{"formula": "Ti5AgIn4", "sg": "P4/mmm, no. 123", "xc": "DFT-r2SCAN", "density [g/cm³]": 7.218, "mean distance to the nearest neighbour [Å]": 2.939, "lattice constant a [Å]": 2.967, "lattice constant c [Å]": 21.08, "mean distance from the Ti site to its 12 nearest neighbours [Å]": 2.972}